r2SCAN + spin-orbit coupling gives holes in BiTeO4 (space group Cc) a Seebeck coefficient at 300 K (doping 1e+18 per cm³) of 679 μV/K, a Seebeck coefficient at 300 K (doping 1e+19 per cm³) of 481 μV/K, a Seebeck coefficient at 300 K (doping 1e+20 per cm³) of 285 μV/K and a Seebeck coefficient at 300 K (doping 1e+21 per cm³) of 102 μV/K.

r2SCAN + spin-orbit coupling predicts that holes in Cu(NH3)2Br (space group C2/c) has a Seebeck coefficient at 300 K (doping 1e+18 per cm³) of 619 μV/K, a Seebeck coefficient at 300 K (doping 1e+19 per cm³) of 421 μV/K, a Seebeck coefficient at 300 K (doping 1e+20 per cm³) of 224 μV/K and a Seebeck coefficient at 300 K (doping 1e+21 per cm³) of 66 μV/K.

r2SCAN + spin-orbit coupling gives electrons in MgBeSe2 (space group Cm) a Seebeck coefficient at 300 K (doping 1e+18 per cm³) of -494 μV/K, a Seebeck coefficient at 300 K (doping 1e+19 per cm³) of -298 μV/K, a Seebeck coefficient at 300 K (doping 1e+20 per cm³) of -123 μV/K and a Seebeck coefficient at 300 K (doping 1e+21 per cm³) of -32 μV/K.

r2SCAN + spin-orbit coupling predicts that holes in double perovskite Ba2MgUO6 (remark: The holes are so heavy that they may hop rather than move in bands, which the calculation assumes) has a Seebeck coefficient at 300 K (doping 1e+18 per cm³) of 823 μV/K, a Seebeck coefficient at 300 K (doping 1e+19 per cm³) of 625 μV/K, a Seebeck coefficient at 300 K (doping 1e+20 per cm³) of 426 μV/K and a Seebeck coefficient at 300 K (doping 1e+21 per cm³) of 224 μV/K.

r2SCAN + spin-orbit coupling predicts that holes in PbO2 (space group C2/m) (remark: The undoped crystal's own electrons and holes change the coefficient by 10 μV/K or more up to 10¹⁹ per cm³ at 300 K, up to 10²⁰ at 600 K and up to 10²¹ at 900 K, and the second set's often at heavier doping and lower temperature too. Those values, of which some even have their sign reversed, hang on the gap, and on giving electrons and holes the same relaxation time. r2SCAN usually makes a gap too narrow. HSE06 gives these bands a gap of 0.77 eV) has a Seebeck coefficient at 300 K (doping 1e+18 per cm³) of -146 μV/K, a Seebeck coefficient at 300 K (doping 1e+19 per cm³) of 80 μV/K, a Seebeck coefficient at 300 K (doping 1e+20 per cm³) of 271 μV/K and a Seebeck coefficient at 300 K (doping 1e+21 per cm³) of 143 μV/K.

r2SCAN + spin-orbit coupling gives electrons in ErBi2O4I (space group P4/mmm) a Seebeck coefficient at 300 K (doping 1e+18 per cm³) of -329 μV/K, a Seebeck coefficient at 300 K (doping 1e+19 per cm³) of -148 μV/K and a Seebeck coefficient at 300 K (doping 1e+20 per cm³) of -41 μV/K.

r2SCAN + spin-orbit coupling predicts that holes in La2GeI2 (space group P-3m1) (remark: The undoped crystal's own electrons and holes change the coefficient by 10 μV/K or more up to 10¹⁹ per cm³ at 600 K and up to 10²⁰ at 900 K, and the second set's often at heavier doping and lower temperature too. Those values, of which some even have their sign reversed, hang on the gap, and on giving electrons and holes the same relaxation time. r2SCAN usually makes a gap too narrow. HSE06 gives these bands a gap of 0.55 eV) has a Seebeck coefficient at 300 K (doping 1e+18 per cm³) of 670 μV/K, a Seebeck coefficient at 300 K (doping 1e+19 per cm³) of 475 μV/K, a Seebeck coefficient at 300 K (doping 1e+20 per cm³) of 296 μV/K and a Seebeck coefficient at 300 K (doping 1e+21 per cm³) of 135 μV/K.

r2SCAN + spin-orbit coupling gives holes in Sr2InF7 (space group P21/c) (remark: The holes are so heavy that they may hop rather than move in bands, which the calculation assumes) a Seebeck coefficient at 300 K (doping 1e+18 per cm³) of 831 μV/K, a Seebeck coefficient at 300 K (doping 1e+19 per cm³) of 632 μV/K, a Seebeck coefficient at 300 K (doping 1e+20 per cm³) of 434 μV/K and a Seebeck coefficient at 300 K (doping 1e+21 per cm³) of 237 μV/K.

r2SCAN + spin-orbit coupling predicts that electrons in TcP3 (space group Pnma) (remark: The undoped crystal's own electrons and holes change the coefficient by 10 μV/K or more up to 10¹⁹ per cm³ at 600 K and up to 10²⁰ at 900 K, and the second set's often at heavier doping and lower temperature too. Those values hang on the gap, and on giving electrons and holes the same relaxation time. r2SCAN usually makes a gap too narrow. HSE06 gives these bands a gap of 0.90 eV) has a Seebeck coefficient at 300 K (doping 1e+18 per cm³) of -639 μV/K, a Seebeck coefficient at 300 K (doping 1e+19 per cm³) of -442 μV/K, a Seebeck coefficient at 300 K (doping 1e+20 per cm³) of -251 μV/K and a Seebeck coefficient at 300 K (doping 1e+21 per cm³) of -105 μV/K.

HSE06 + spin-orbit coupling gives holes in AgTiF5 (space group Immm) a Seebeck coefficient at 300 K (doping 1e+18 per cm³) of 759 μV/K, a Seebeck coefficient at 300 K (doping 1e+19 per cm³) of 561 μV/K, a Seebeck coefficient at 300 K (doping 1e+20 per cm³) of 364 μV/K and a Seebeck coefficient at 300 K (doping 1e+21 per cm³) of 178 μV/K.

r2SCAN + spin-orbit coupling predicts that electrons in SiS (space group Cmc21) (remark: The undoped crystal's own electrons and holes change the coefficient by 10 μV/K or more up to 10¹⁹ per cm³ at 600 K and up to 10¹⁹ at 900 K, and the second set's often at heavier doping and lower temperature too. Those values hang on the gap, and on giving electrons and holes the same relaxation time. r2SCAN usually makes a gap too narrow. HSE06 gives these bands a gap of 0.83 eV) has a Seebeck coefficient at 300 K (doping 1e+18 per cm³) of -426 μV/K, a Seebeck coefficient at 300 K (doping 1e+19 per cm³) of -235 μV/K and a Seebeck coefficient at 300 K (doping 1e+20 per cm³) of -89 μV/K.

r2SCAN + spin-orbit coupling predicts that electrons in Li2Sn(OH)6 (space group P21/c) has a Seebeck coefficient at 300 K (doping 1e+18 per cm³) of -404 μV/K, a Seebeck coefficient at 300 K (doping 1e+19 per cm³) of -212 μV/K and a Seebeck coefficient at 300 K (doping 1e+20 per cm³) of -67 μV/K.

r2SCAN + spin-orbit coupling predicts that holes in MgZn2N2 (space group P-3m1) (remark: The undoped crystal's own electrons and holes change the coefficient by 10 μV/K or more up to 10¹⁸ per cm³ at 600 K and up to 10¹⁹ at 900 K, and the second set's often at heavier doping and lower temperature too. Those values, of which some even have their sign reversed, hang on the gap, and on giving electrons and holes the same relaxation time. r2SCAN usually makes a gap too narrow. HSE06 gives these bands a gap of 1.45 eV) has a Seebeck coefficient at 300 K (doping 1e+18 per cm³) of 587 μV/K, a Seebeck coefficient at 300 K (doping 1e+19 per cm³) of 390 μV/K, a Seebeck coefficient at 300 K (doping 1e+20 per cm³) of 201 μV/K and a Seebeck coefficient at 300 K (doping 1e+21 per cm³) of 58 μV/K.

HSE06 + spin-orbit coupling gives holes in NbRhGe (space group Pnma) a Seebeck coefficient at 300 K (doping 1e+18 per cm³) of 15 μV/K, a Seebeck coefficient at 300 K (doping 1e+19 per cm³) of 15 μV/K, a Seebeck coefficient at 300 K (doping 1e+20 per cm³) of 16 μV/K and a Seebeck coefficient at 300 K (doping 1e+21 per cm³) of 13 μV/K.

r2SCAN + spin-orbit coupling predicts that electrons in Y3BiO7 (space group P-1) has a Seebeck coefficient at 300 K (doping 1e+18 per cm³) of -464 μV/K, a Seebeck coefficient at 300 K (doping 1e+19 per cm³) of -270 μV/K, a Seebeck coefficient at 300 K (doping 1e+20 per cm³) of -106 μV/K and a Seebeck coefficient at 300 K (doping 1e+21 per cm³) of -28 μV/K.

HSE06 + spin-orbit coupling predicts that electrons in Ga2GeO5 (space group Cmcm) has a Seebeck coefficient at 300 K (doping 1e+18 per cm³) of -334 μV/K, a Seebeck coefficient at 300 K (doping 1e+19 per cm³) of -152 μV/K and a Seebeck coefficient at 300 K (doping 1e+20 per cm³) of -41 μV/K.